Simulation summary

## CH4 adsorbed on hydroxylated hexagonal La2O3(0001), with 10.0 OH per nm², coverage 0.83 per nm², intact
r2SCAN+rVV10 results
remark: one of several forms of this termination; the surface is metastable, as it has a lower form
shortest nonbonded distance from adsorbate H to surface La: 3.23 Å
largest change in C-H bond length on adsorption: 0.004 Å